First-principles data

CoAg [P-6m2] by PBEsol => lattice parameter a 2.664 angstrom, cell length c 4.475 angstrom, D_calc 10.07 g/cc, mean NN distance 2.664 angstrom, shortest bond length from Co to its first coordination sphere 2.664 angstrom, distance from cobalt to the furthest atom in its first coordination sphere 2.715 angstrom
Al3InP4 [Amm2] by PBE => lattice parameter a 3.970 angstrom, unit-cell edge length b 7.943 angstrom, cell length c 11.22 angstrom, D_calc 2.999 g/cc, mean NN distance 2.402 angstrom, shortest bond length from P to its first coordination sphere 2.361 angstrom